AuCuGe2 (space group #31), on the lattice of IrAuGe2 / PBEsol / mean distance to the nearest neighbour 2.534 Å / mean distance from the Cu site to its 10 nearest neighbours 2.751 Å
MgMnTe2 (space group P3m1) / PBEsol / largest spin moment on one atom 4.300 μB
ReMoS2Te2 (space group #44), +2.4% biaxial strain in the (001) plane / PBEsol / energy relative to the unstrained cell 5.109 meV/atom / mean in-plane stress, positive in tension 1.147 GPa
W2SeTe3, 2D form / HSE06@PBE (remark: doubtful) / ionization energy 5.00 eV
Bi2AuAgK4 (space group #12) / PBE / volume 36.6 Å³ per atom
LuFe2O4 (space group R-3m), spins alternating (10-10) planes / HSEsol / largest spin moment on one atom 3.623 μB
AlB5N4P2 (space group #8) / PBE+D3(BJ) (remark: doubtful) / hole mass (harmonic mean over directions) 0.435 m_e
Al2AsSb (space group #31), -1.5% uniaxial strain along [010] / PBE+D3(BJ) / electron effective mass 0.34 electron masses